Calculated properties

formula & space group & case & functional & remark & result \\
\hline
BiPbO$_2$F & P2$_1$/m & - & PBEsol & - & theoretical widest gap near the Fermi level 2.169 eV; theoretical gap between filled and empty levels 2.169 eV \\
Zn$_2$CdTe$_3$ & Imm2 & (010) surface plane, film 19.7 angstroms in thickness & HISS & - & electron affinity 3.52 eV \\
Mn5Fe2Ni3 & P4/mmm & (110) surface, 4.0 Å film & PBEsol & - & mean distance to the nearest neighbour 2.407 Å; distance between the film's outermost nuclei 3.143 Å; shortest distance between two atoms 2.370 Å \\
Pt$_3$Ti$_5$ & P6$_3$/mcm & neutral Ti monovacancy ($\mathrm{V_{Ti}}$) (15-fold site), 32-atom supercell & HSEsol & - & density of states within about 0.4 eV of the Fermi level 0.709 states/eV per atom \\
Ti$_6$CO$_2$ & Pnnm & (001) surface plane, film 17.8 angstroms in thickness & r2SCAN & - & surface energy 2.04 J/m2 \\
TiMo5PtAl & Pmm2 & - & HSE06 & - & bulk modulus 248 GPa \\
InBSb$_2$ & P3m1 & - & MACE-MPA-0 (machine-learned potential) & - & shear modulus (Hill average) 17.99 GPa; Young's modulus (Hill average) 47.79 GPa; elastic constant C11 58.52 GPa; elastic constant C12 24.46 GPa; elastic constant C13 49.18 GPa; elastic constant C33 109.5 GPa \\
LiSnS2 & R-3m & neutral Li interstitial, 28-atom cell & MS2 & doubtful: the cells may differ in a second way, such as a distortion that only some of them made, so their differences needn't come from the stated change & density of states within about 0.4 eV of the Fermi level 0.143 states/eV per atom \\
BaHo2PdO5 & P4/mbm & - & HISS & - & largest spin moment on one atom 3.947 μB \\
SnAs & R3m & isolated sheet, 2-layer & HSE06+D3(BJ) & - & ionization energy 5.17 eV \\
Sn$_2$PbCaO$_6$ & Amm2 & neutral antisite Pb on the Sn sublattice ($\mathrm{Pb_{Sn}}$), 30-atom supercell, referenced to the pure elements & SevenNet-l3i5+D3(BJ) (machine-learned potential) & - & defect formation energy 2.57 eV \\
Al$_3$Ga$_4$As$_6$Sb & R3m & Ga-site Zn ($\mathrm{Zn_{Ga}}$) (site 1 of 4), 1 of 12 replaced & HSE06 & - & theoretical gap between filled and empty levels 0.000 eV \\
Ag$_2$MgAsS$_4$ & I$\bar{4}$ & neutral As monovacancy ($\mathrm{V_{As}}$), 32-atom supercell & HSE12s & - & density of states within about 0.4 eV of the Fermi level 0.229 states/eV per atom \\
Ni$_2$CoVSi$_5$ & Imm2 & (100) surface plane, film 7.6 angstroms in thickness & LDA & - & density of states within about 0.2 eV of the Fermi level 0.376 states/eV per atom \\
Ni$_2$CoV$_2$Si$_4$ & P3m1 & - & r2SCAN & - & theoretical band gap 0.00 eV \\
ordered Hf$_{0.75}$Ti$_{0.25}$As & P3m1 & (11$\bar{2}$0) surface plane, film 9.3 angstroms in thickness & HSE06 & - & theoretical band gap 0.00 eV \\
InCd$_2$AgS$_4$ & I$\bar{4}$2m & In-site Pb ($\mathrm{Pb_{In}}$), 1 of 5 replaced & r2SCAN+rVV10 & doubtful: the moment doesn't fit the electron count, so bands are partly filled on this k-mesh & net spin moment of the cell 0.753 μB; largest spin moment on one atom 0.119 μB \\
HfTaAl4 & F-43m & - & MS0 & - & reflectance at 589 nm 54.65 %; refractive index at 589 nm 4.228; extinction coefficient at 589 nm 3.156; refractive index at 193 nm 1.378; extinction coefficient at 193 nm 2.666 \\
SnAuPt$_6$ & P4/mmm & neutral antisite Au on the Sn sublattice ($\mathrm{Au_{Sn}}$), 32-atom supercell & r2SCAN & - & density of states within about 0.4 eV of the Fermi level 0.857 states/eV per atom \\
Ru2CoAl3 & Fmmm & Zn substituting for Al (next to 2 Co and 6 Ru), 1 in 12 & PBEsol & - & substitution energy 1.59 eV \\
Sc4As3Se & Pm-3m & P substituting for Se, 1 in 4 & r2SCAN & - & substitution energy 0.29 eV \\
Sc$_2$GeN & R$\bar{3}$m & neutral antisite Ge on the N sublattice ($\mathrm{Ge_{N}}$), 28-atom supercell & r2SCAN & - & mean outward shift of the defect site's first shell of neighbours 0.241 Å; largest shift of a host atom 0.275 Å \\
Z phase (CrTaN) & - & - & PBEsol & - & elastic constant C33 560.3 GPa; elastic constant C44 137.3 GPa; Poisson's ratio (Hill average) 0.257; longitudinal speed of sound in a polycrystal 6.763 km/s; transverse speed of sound in a polycrystal 3.869 km/s; elastic Debye temperature 577.9 K \\
tetragonal WCaO$_4$ & - & W-site Au ($\mathrm{Au_{W}}$), 1 of 8 replaced & r2SCAN+D3(BJ) & - & substitution energy 14.21 eV \\
spodumene (AlLiSi$_2$O$_6$) & - & (001) surface plane, film 7.4 angstroms in thickness & HISS & doubtful: it includes the strain energy of another functional's geometry & surface energy 1.65 J/m2 \\
Mo$_6$Ta$_5$Zr & C2/m & neutral antisite Zr on the Ta sublattice ($\mathrm{Zr_{Ta}}$) (site 1 of 3), 24-atom supercell & PBEsol & doubtful: it relaxed to a cell whose proportions differ from the given one's by over 8% & density of states within about 0.4 eV of the Fermi level 0.958 states/eV per atom \\
W$_2$Ti$_2$N$_3$ & I4/mmm & N-site C ($\mathrm{C_{N}}$) (next to 4 Ti and 2 W), 1 of 15 replaced & r2SCAN & - & density of states within about 0.4 eV of the Fermi level 0.349 states/eV per atom \\
Al$_4$NiLaGe$_2$ & R$\bar{3}$m & - & MS0 & doubtful: it includes the strain energy of another functional's geometry & energy of formation -0.53 eV/atom \\
Ga$_3$Cd$_3$V & R$\bar{3}$m & - & r2SCAN & - & volume 18.8 Å³/atom \\
ordered In$_{0.125}$Ga$_{0.625}$Al$_{0.25}$N & P3m1 & neutral interstitial Cu atom ($\mathrm{Cu_{i}}$), 48-atom supercell & DD-r2SCANH & doubtful & theoretical widest gap near the Fermi level 1.096 eV; net spin moment of the cell 0.500 μB; largest spin moment on one atom 0.063 μB \\
SnCdRb$_2$Te$_4$ & I$\bar{4}$2m & - & PBEsol & - & mean electron mass 0.30 m_e \\
FeNi6Ga & P4/mmm & neutral Fe-on-Ni antisite (next to 2 Fe, 2 Ga and 8 Ni), 32-atom cell, from the pure elements & PBEsol & - & defect formation energy 0.30 eV \\